Simulation summary

| compound | space group | case | functional | remark | CBM effective mass [m_e] | experimental value |
|---|---|---|---|---|---|---|
| SrPbHf2O6 | Pmm2 | lattice parameters set to BaPbHf2O6 values | GGA-PBE | doubtful | 1.08 | - |
| ordered PbS0.5Te0.5 | Pmm2 | - | GGA-PBEsol | - | 0.18 | - |
| Se5S | P1 | +2% uniaxial strain along [001] | DFT-LDA | - | 0.10 | - |
| PdTe2 | - | sheet | WC | doubtful | 1.28 | - |
| SnSSe | - | two-dimensional (2D) nanosheet | GGA-PBE | - | 0.35 | - |
| ordered SrHf0.5Zr0.5O3 | P4/mmm | at a pressure of 10 GPa | WC | - | 0.45 | - |
| Sr2AlTaO6 | P4/mmm | - | GGA-PBEsol | - | 0.40 | - |
| t-Se | - | +2% [0001] uniaxial strain, lateral dimensions fixed | PBE+D3(BJ) | doubtful: the gap is so narrow that the bands may be inverted | 0.07 | - |
| Mg4HfSnO8 | P2/m | - | LDA+U | - | 0.39 | - |
| InBN2 | R3m | - | r²SCAN | - | 0.19 | - |
| Sr3ZrTi2O9 | P-3m1 | strained +0.75% in shear between [11-20] and [0001] | optB88-vdW | - | 0.62 | - |
| CdTiCl6 | R-3m | - | GGA-PBE | doubtful | 2.90 | - |
| Cd2Zn3S4Se | R3m | -3.6% biaxial strain in the (0001) plane | GGA-PBE | - | 0.11 | - |
| MgCN2 | R-3m | - | GGA-PBE | - | 0.95 | - |
| In2AlGaS6 | Cm | - | GGA-PBE | - | 0.17 | - |
| LiBiF4 | R-3m | - | r²SCAN+D3(BJ) | doubtful | 1.37 | - |
| SnPbZrHfO6 | Imm2 | - | GGA-PBEsol | - | 0.32 | - |
| Cs2RbYF6 | Fm-3m | - | r²SCAN | - | 0.48 | - |
| wurtzite GaAs | - | [11-20] axis strained uniaxially by -0.75% | r²SCAN | - | 0.06 | unstrained GaAs (phase not stated): electron mass = 0.067 m_e (isotropic) |
| cubic perovskite NaTaO3 | - | at a pressure of 4 GPa | LDA+SOC | - | 0.38 | - |
| YAl4N5 | R-3m | - | GGA-PBE | - | 0.50 | - |
| ScSr2TaO6 | Pmm2 | - | GGA-PBEsol | doubtful | 0.45 | - |
| AsI3 | R-3 | - | PBEsol+D3(BJ) | - | 0.68 | - |
| Sn3N4 | I-43d | - | GGA-PBE | - | 0.10 | - |
| Sr2HfTiO6 | Pmm2 | - | r²SCAN | - | 1.70 | - |
| MgTiO3 | P4mm | - | SCAN | doubtful | 1.03 | - |
| NiAs-type BaO | P63/mmc | - | r²SCAN+D4 | - | 0.54 | BaO (phase not stated): electron mass = 0.59 m_e (600 K, Hall mobility) |
| NaAgH2O2 | P21212 | +3% uniaxial strain along [100], other dimensions held | GGA-PBEsol | - | 1.71 | - |
| Ba2SnTiO6 | P4/mmm | strained +4.5% in shear between [100] and [001] | GGA-PBE | - | 0.38 | - |
| YGaAlN3 | Imm2 | - | DFT-LDA | doubtful | 0.21 | - |
| SrGa2Se4 | Cccm | - | GGA-PBEsol | - | 0.34 | - |
| wurtzite BN | - | [0001] axis strained uniaxially by -1.5% | r²SCAN | - | 0.40 | - |